pristine (111) facet of Cu, ordered monolayer of the phosphonic acid C11H23O3P (R-PO(OH)2 → RPO3H* + ½ H2, R = undec-10-enyl), 3.64 molecules per nm², 1 per cell
functional: rev-vdW-DF2
number of gauche defects in the tails: 0 per cell
average number of bonds anchoring the adsorbate to the surface: 3 per molecule
average length of the bonds between the molecule's oxygen and surface copper: 2.16 angstrom